First-principles data

We ran MACE-MPA-0 (machine-learned potential) on MgCu2Al3 [P4/mmm] (remark: doubtful: it relaxed to a cell whose proportions differ from the given one's by over 8%) and found that its elastic modulus C44 is 23.75 GPa, its Poisson's ratio νH in the Hill approximation is 0.378, its polycrystalline P-wave velocity is 5.120 km/s, its transverse elastic wave velocity in the polycrystal is 2.267 km/s and its θD from elastic constants is 307.0 K.
We ran DFT (r2SCAN) on TaSi4C3Ge2 [Cm] (remark: without LO-TO splitting) and found that its maximum zone-center phonon frequency (no LO-TO splitting) is 874 cm^-1.
We ran DFT (r2SCAN) on Cd2Hg2S3Te [Pm] (remark: doubtful: the gap is so narrow that the bands may be crossed or inverted) and found that its computed band-gap energy is 0.10 eV.
When Pd3Se2 [R32] (at p = 7.5 GPa) is calculated with DFT (r2SCAN), the ΔV/V is -6.232 %.
When Ca3In2Ga [Cmmm] is calculated with DFT-PBEsol, the polycrystalline P-wave velocity is 3.928 km/s, the transverse elastic wave velocity in the polycrystal is 2.220 km/s and the θD from elastic constants is 247.9 K.
When C49 titanium disilicide [Cmcm] (+2% biaxial strain in (100), no Poisson relaxation) is calculated with PBEsol+DMFT, the maximum long-time d-shell magnetic moment in the paramagnetic phase is 0.094 Bohr magnetons, the largest instantaneous d-shell moment m_inst is 1.632 Bohr magnetons and the quasiparticle mass enhancement is 1.108.
When ScRhS [F-43m] is calculated with r²SCAN+D3(BJ)-ATM, the cell volume per atom is 16.9 Å³/atom.
We ran r²SCAN+D3(BJ) on Cd3AsBr3 [Pm] and found that its hole effective mass mh* harmonically averaged over directions is 0.285 m_e.